DFT results

formula & space group & functional & modulus of rigidity (G) [GPa] & E [GPa] \\
\hline
Mo1 N2 & No. 227 & DFT (r2SCAN) & 25 & 71 \\
Ag1 N1 Y3 & No. 74 & DFT (r2SCAN) & 46 & 117 \\
B10 Ni19 Y3 & No. 12 & DFT (r2SCAN) & 87 & 231 \\
Ga5 Ti2 Zr1 & No. 139 & r2SCAN+rVV10 & 81 & 198 \\
As2 Li1 Tc3 & No. 12 & DFT (r2SCAN) & 43 & 105 \\
YAuAl & Pnma & DFT (r2SCAN) & 51 & 131 \\
Ga1 In1 O4 Zn1 & No. 160 & DFT (r2SCAN) & 64 & 171 \\
Be1 Na6 O4 & No. 186 & r2SCAN+rVV10 & 44 & 109 \\
Ir1 Te3 Y4 & No. 65 & r2SCAN+rVV10 & 33 & 84 \\
Ag2IrO4 & C2/m & DFT (r2SCAN) & 39 & 105 \\
Mg2 Pt1 Y1 & No. 63 & DFT (r2SCAN) & 32 & 84 \\
Sc5O2 & C2/c & DFT-LDA & 61 & 155 \\